DFT results

- Cl loss from SiH3Cl* to give SiH3* and Cl* on the Si-terminated (10-12) facet of NbSi2 already carrying 6.5 Br adatoms per nm², in-plane cell area 1.53 nm²: RPBE//rev-vdW-DF2 (remark: the surface itself rearranges; only an estimate, as no saddle converged; the reactant is unbound in this method, so this means little) energy barrier for the surface reaction from the adsorbed initial state 1.62 eV